Compound  Space group  System  Method  Electron affinity (EA) [eV]  observed
gallium phosphide  No. 136  (001) slab, film 3.8 angstroms in thickness  PBEsol+D3  3.62  GaP (zincblende, F-43m): electron affinity 3.8 eV (298 K)